Crystal	Case	Method	Remark	Result
wurtzite GaN with Y on 33.3% of the cation sites	(0001) film at -3% biaxial strain, one quasi-random Ga32Y16N48 cell, uniform polarization reversal through the layered hexagonal structure	DFT-LDA	-	spontaneous polarisation along c, taken as half the switched charge 124.5 μC cm⁻²
wz-Ga0.75Sc0.25N with a cation-site Gd concentration of 16.7%	unstressed, one Ga28Sc12Gd8N48 SQS, uniform polarity inversion across the flat-layer hexagonal state	r²SCAN	-	spontaneous polarisation along c, taken as half the switched charge 104.8 μC cm⁻²
polar orthorhombic (Pca21) ZrO2	-2% biaxially strained (001) film, homogeneous polarization reversal, O ions traversing the metal planes, Pbcm path	DFT-LDA	not checked against measurements	spontaneous polarisation along c, taken as half the switched charge 65.6 μC cm⁻²
O-substituted wurtzite Al0.75Sc0.25N (anion-site fraction 12.5%) with compensating cation vacancies (cation-site fraction 4.17%)	unstressed, one Al34Sc12N42O6 SQS, uniform polarity inversion across the flat-layer hexagonal state	GGA-PBEsol	-	spontaneous polarisation along c, taken as half the switched charge 105.3 μC cm⁻²
wurtzite Al0.75Sc0.25N with Ga on 8.33% of the cation sites	(0001) film at +1% biaxial strain, one quasi-random Al32Sc12Ga4N48 cell, uniform polarization reversal through the layered hexagonal structure	GGA-PBEsol	-	spontaneous polarisation along c, taken as half the switched charge 110.7 μC cm⁻²
polar orthorhombic (Pca21) HfO2	(111) film, 0% biaxial strain, homogeneous switching with exchange of the polar and spacer layers	DFT-LDA	not checked against measurements	spontaneous polarisation along c, taken as half the switched charge 56.8 μC cm⁻²
wz-Al0.67Sc0.33N with a cation-site B concentration of 12.5%	unstressed, one Al26Sc16B6N48 SQS, uniform polarity inversion across the flat-layer hexagonal state	DFT-LDA	-	spontaneous polarisation along c, taken as half the switched charge 98.8 μC cm⁻²
wz-ZnO with a cation-site Mg concentration of 33.3%	(0001) epitaxial film, biaxial strain of +2%, alloy modelled by one Zn32Mg16O48 SQS, spatially uniform P reversal passing through hexagonal BN-like layers	r2SCAN+rVV10	-	spontaneous polarisation along c, taken as half the switched charge 72.8 μC cm⁻²; mean anion–cation relative displacement 1.052 Å; path-averaged dynamical charge of the anion -2.05 e
wz-GaN with a cation-site B concentration of 6.25%	unstressed, one Ga45B3N48 SQS, uniform polarity inversion across the flat-layer hexagonal state	GGA-PBEsol	-	spontaneous polarisation along c, taken as half the switched charge 137.2 μC cm⁻²
wz-GaN with a cation-site B concentration of 16.7%	(0001) epitaxial film, biaxial strain of -1%, alloy modelled by one Ga40B8N48 SQS, spatially uniform P reversal passing through hexagonal BN-like layers	r²SCAN	-	spontaneous polarisation along c, taken as half the switched charge 144.4 μC cm⁻²
wz-AlN with a cation-site Sc concentration of 25%	(0001) epitaxial film, biaxial strain of +3%, alloy modelled by one Al36Sc12N48 SQS, spatially uniform P reversal passing through hexagonal BN-like layers	DFT-LDA	-	spontaneous polarisation along c, taken as half the switched charge 92.4 μC cm⁻²
wurtzite GaN with O on 6.25% of the anion sites and compensating vacancies on 2.08% of the cation sites	stress-free, Ga47N45O3 cell, uniform polarization reversal through the layered hexagonal structure	r²SCAN	-	spontaneous polarisation along c, taken as half the switched charge 129.3 μC cm⁻²
wz-GaN with a cation-site Gd concentration of 25%	unstressed, one Ga36Gd12N48 SQS, uniform polarity inversion across the flat-layer hexagonal state	GGA-PBEsol	-	spontaneous polarisation along c, taken as half the switched charge 113.7 μC cm⁻²
polar orthorhombic (Pca21) ZrO2 with Y on 12.5% of the cation sites and compensating vacancies on 3.12% of the O sites, with the dopants filling adjacent cation planes in turn, normal to the polar phase's b axis	stress-free, Zr28Y4O62 cell, uniform polarization reversal through the tetragonal structure	GGA-PBEsol	the polar phase is strongly distorted; includes an atom's hop to another site	spontaneous polarisation along c, taken as half the switched charge 32.9 μC cm⁻²
wz-Al0.75Sc0.25N with a cation-site B concentration of 8.33%	(0001) epitaxial film, biaxial strain of +2%, alloy modelled by one Al32Sc12B4N48 SQS, spatially uniform P reversal passing through hexagonal BN-like layers	DFT-LDA	-	spontaneous polarisation along c, taken as half the switched charge 108.2 μC cm⁻²
wurtzite AlN with B on 16.7% of the cation sites	(0001) film at +3% biaxial strain, one quasi-random Al40B8N48 cell, uniform polarization reversal through the layered hexagonal structure	GGA-PBEsol	-	spontaneous polarisation along c, taken as half the switched charge 129.6 μC cm⁻²
Mg/O co-substituted wurtzite Al0.67Sc0.33N (2.08% of cation sites Mg, 2.08% of anion sites O)	unstressed, one Al31Sc16MgN47O SQS, uniform polarity inversion across the flat-layer hexagonal state	GGA-PBEsol	-	spontaneous polarisation along c, taken as half the switched charge 106.1 μC cm⁻²
wz-Al0.67Sc0.33N with a cation-site Gd concentration of 16.7%	unstressed, one Al24Sc16Gd8N48 SQS, uniform polarity inversion across the flat-layer hexagonal state	r2SCAN+rVV10	-	spontaneous polarisation along c, taken as half the switched charge 93.2 μC cm⁻²; mean anion–cation relative displacement 0.967 Å; path-averaged dynamical charge of the anion -3.05 e
wurtzite Al0.67Sc0.33N with B on 16.7% of the cation sites	(0001) film at -2% biaxial strain, one quasi-random Al24Sc16B8N48 cell, uniform polarization reversal through the layered hexagonal structure	r²SCAN	-	spontaneous polarisation along c, taken as half the switched charge 113.5 μC cm⁻²
Sc-doped wurtzite GaN with Sc on 25% of cation sites, filling adjacent (0001) planes one after another	zero stress, Ga36Sc12N48 supercell, homogeneous polarization switching via the layered hexagonal phase	r2SCAN+rVV10	-	spontaneous polarisation along c, taken as half the switched charge 124.1 μC cm⁻²; mean anion–cation relative displacement 1.274 Å; path-averaged dynamical charge of the anion -2.93 e
wz-Al0.75Sc0.25N with a cation-site Ga concentration of 16.7%	(0001) epitaxial film, biaxial strain of +2%, alloy modelled by one Al28Sc12Ga8N48 SQS, spatially uniform P reversal passing through hexagonal BN-like layers	r2SCAN+rVV10	-	spontaneous polarisation along c, taken as half the switched charge 107.3 μC cm⁻²; mean anion–cation relative displacement 1.012 Å; path-averaged dynamical charge of the anion -3.07 e
wz-GaN with a cation-site Gd concentration of 41.7%	unstressed, one Ga28Gd20N48 SQS, uniform polarity inversion across the flat-layer hexagonal state	r²SCAN	-	spontaneous polarisation along c, taken as half the switched charge 101.8 μC cm⁻²
wz-Al0.67Sc0.33N with a cation-site Ga concentration of 16.7%	(0001) epitaxial film, biaxial strain of -2%, alloy modelled by one Al24Sc16Ga8N48 SQS, spatially uniform P reversal passing through hexagonal BN-like layers	GGA-PBEsol	-	spontaneous polarisation along c, taken as half the switched charge 124.3 μC cm⁻²
wz-Al0.67Sc0.33N with a cation-site Ga concentration of 8.33%	(0001) epitaxial film, biaxial strain of -2%, alloy modelled by one Al28Sc16Ga4N48 SQS, spatially uniform P reversal passing through hexagonal BN-like layers	r2SCAN+rVV10	-	spontaneous polarisation along c, taken as half the switched charge 123.9 μC cm⁻²; mean anion–cation relative displacement 1.198 Å; path-averaged dynamical charge of the anion -2.94 e
wz-AlN with a cation-site Sc concentration of 27.1%	unstressed, one Al35Sc13N48 SQS, uniform polarity inversion across the flat-layer hexagonal state	r²SCAN	-	spontaneous polarisation along c, taken as half the switched charge 116.5 μC cm⁻²
wurtzite AlN with 8.33% Y on the cation sublattice, the Y atoms occupying only every other basal plane	zero stress, Al44Y4N48 supercell, homogeneous polarization switching via the layered hexagonal phase	GGA-PBEsol	-	spontaneous polarisation along c, taken as half the switched charge 126.3 μC cm⁻²
wz-ZnO with a cation-site Mg concentration of 16.7%	(0001) epitaxial film, biaxial strain of +1%, alloy modelled by one Zn40Mg8O48 SQS, spatially uniform P reversal passing through hexagonal BN-like layers	r2SCAN+rVV10	-	spontaneous polarisation along c, taken as half the switched charge 79.6 μC cm⁻²; mean anion–cation relative displacement 1.160 Å; path-averaged dynamical charge of the anion -2.02 e
wz-Ga0.75Sc0.25N with a cation-site Al concentration of 16.7%	unstressed, one Ga28Sc12Al8N48 SQS, uniform polarity inversion across the flat-layer hexagonal state	DFT-LDA	-	spontaneous polarisation along c, taken as half the switched charge 122.6 μC cm⁻²
Mg-doped wurtzite ZnO with Mg on 25% of cation sites, filling adjacent (0001) planes one after another	zero stress, Zn36Mg12O48 supercell, homogeneous polarization switching via the layered hexagonal phase	r²SCAN	-	spontaneous polarisation along c, taken as half the switched charge 82.3 μC cm⁻²
polar orthorhombic (Pca21) Hf0.5Zr0.5O2	(111) film at +1% biaxial strain, one quasi-random Hf16Zr16O64 cell, uniform polarization reversal with the polar and spacer layers swapping roles	r²SCAN	not checked against measurements	spontaneous polarisation along c, taken as half the switched charge 49.4 μC cm⁻²
wz-AlN with a cation-site B concentration of 4.17%	(0001) epitaxial film, biaxial strain of -1%, alloy modelled by one Al46B2N48 SQS, spatially uniform P reversal passing through hexagonal BN-like layers	GGA-PBEsol	-	spontaneous polarisation along c, taken as half the switched charge 140.9 μC cm⁻²
wurtzite Al0.75Sc0.25N with Ga on 25% of the cation sites	stress-free, one quasi-random Al24Sc12Ga12N48 cell, uniform polarization reversal through the layered hexagonal structure	r2SCAN+rVV10	-	spontaneous polarisation along c, taken as half the switched charge 119.8 μC cm⁻²; mean anion–cation relative displacement 1.145 Å; path-averaged dynamical charge of the anion -3.00 e